DFT results

TaSn3S4Se4 (Pm), sheet, 3 layers by r2SCAN+D3(BJ) -> energy of cleavage 0.3 J m⁻²
In$_{2}$MnHfTiS$_{6}$ (C2) by LAK -> highest spin moment of any atom 4.356 μB
ScZr2P (Cmcm), Se substituting for P, 1 in 6 by PET-MAD-S 1.6 (machine-learned potential) -> substitutional energy 0.3 eV
In7NP3As3 (Imm2), neutral As-on-P antisite (site 1 of 3), 28-atom cell, from the pure elements by PET-OMat-S (machine-learned potential) -> ΔE$_{f}$ 0.0 eV